Calculated properties

- Ni2HfGe2 (space group #139): SevenNet-l3i5 (machine-learned potential) compression modulus 159 GPa
- rhombohedral BiFeO3 (space group R3c), +1.8% shear strain between [0001] and [11-20]: MACE-MPA-0+D3(BJ) (machine-learned potential) E(ε) − E(0) 0.638 meV/atom, σ_shear 0.885 GPa
- Si3P4 (space group #215), same cell size and shape as Si3As4: PET-OMat-S (machine-learned potential) aggregate compressional wave velocity V_P 6.163 km/s, polycrystalline shear wave velocity 4.090 km/s, Debye temperature derived from elastic moduli 474.7 K
- Cd2Hg3S3Se2 (space group R-3m), on the lattice of Cd2Pb3S3Se2: HSE06 DOS near E_F (about ±0.2 eV) 0.264 states/eV per atom
- GaB4N3P2 (space group #160): PET-MAD-S 1.6 (machine-learned potential) wavenumber of the lowest-lying optical phonon at the Brillouin zone centre (negative if imaginary) 131.2 cm^-1
- SnTiF6 (space group #225): r²SCAN ΔE_f -3.18 eV atom⁻¹
- Sn6CO2 (space group #162): r²SCAN average volume per atom 20.2 Å³ per atom
- HgTaNi2 (space group #123): mBEEF average volume per atom 14.7 Å³ per atom